Calculated properties

We ran hybrid DFT (HSE06) on TlVHCl6 (P1) and found that its sizes of the largest moments within atomic spheres (V) is 0.92 μB.
When AlMoO₃ (P2₁/m, No. 11) is calculated with r2SCAN+U, the elastic constant (C44) is 58.3 GPa, the elastic constant (C55) is 74.2 GPa, the elastic constant (C66) is 69.6 GPa, the elastic constant (C15) is 11.6 GPa, the elastic constant (C25) is 17.9 GPa and the elastic constant (C35) is 70.8 GPa.
When Cu₃InLa₂ (Fmmm, No. 69) is calculated with DFT (r2SCAN), the absorption of a small sphere in water (400 to 700 nm) is 28 μm²/μm³ and the absorption of a small sphere in water (700 to 1350 nm) is 4.7 μm²/μm³.
When NaCu₂(SO₄)₂(OH)·H₂O (Cm, No. 8) is calculated with DFT (r2SCAN), the magnetic moment is 0.00 μB per atom.